DFT results

MEAM (force field) run on PdNi4 in R-3m finished: VRH shear modulus G = 78.52 GPa, aggregate Young's modulus Y (VRH) = 206.7 GPa, elastic modulus C11 = 320.6 GPa, elastic modulus C12 = 137.6 GPa, elastic modulus C13 = 111.8 GPa, elastic modulus C33 = 323.0 GPa
Buckingham (force field) run on anatase TiO2 in I41/amd, (100) surface, 7.5 Å film finished: surface formation energy = 1.67 J/m^2 [expt.: TiO2 (anatase, I41/amd): mean surface energy = 0.7 J/m²]
r2SCAN run on Ni2GeSi (010) surface in Pmc21, 11.5 Å slab finished: E_vac − EF = 4.40 eV
PBE run on Sn2GeSi3N8 in C2, neutral Ge-on-Sn antisite, 28-atom cell, from the pure elements finished: formation energy E_f = -0.67 eV
HSE06 run on SnGeSSe in Pm finished: theoretical widest gap in the density of states around EF = 1.140 eV, theoretical occupied-unoccupied gap = 1.140 eV
LDA (VWN) run on Sb4Se3TeS2 in Pm (remark: doubtful: it includes the strain energy of another functional's geometry) finished: ΔE_mix vs. P2/m Sb4Se3Te3 and P2/m Sb4Se3S3 = -6.027 meV/atom
PBE run on InGaAl2P4 in R3m finished: mass density = 3.392 g/cm^3, nearest-neighbor distance averaged over all atoms = 2.399 Å, unit-cell edge length a = 3.973 Å, c lattice constant = 38.93 Å, average distance from In to its 4 nearest neighbors = 2.521 Å, average distance from Ga to its 4 nearest neighbors = 2.414 Å
PBE run on SnGe3O8 in Pmmm finished: volume = 10.6 Å³/atom
PBEsol run on MnFe2 (10-10) surface in P-3m1, 13.6 Å slab finished: density of states N(E) averaged over approximately EF ± 0.2 eV = 1.208 states/eV per atom, spin polarization ratio near the Fermi energy = 38.20 %, largest atomic spin magnetic moment = 3.030 Bohr magnetons
LDA run on WMoO4 in Cm, sheet, 2 layers finished: electron affinity (EA) = 5.76 eV
rev-vdW-DF2 run on MoO3-II in P21/m, 2D sheet, number of layers: 1 finished: energy of cleavage = 0.28 J/m^2
RPBE+D3(BJ) run on CsCl-type CsI (110) surface in Pm-3m, 19.1 Å slab (remark: doubtful: it includes the strain energy of another functional's geometry) finished: surface formation energy = 0.45 J/m^2